Calculated properties

r2SCAN with semicore states run on InGaZnO4 in the amorphous phase, In atom (bonded to 6 O at 2.07 to 2.28 Å), defect-free quenched configuration #6 (remark: such values missed their lab check, which had only other elements; a learned potential made the glass) finished: ¹¹⁵In quadrupolar coupling constant C_Q = 198 MHz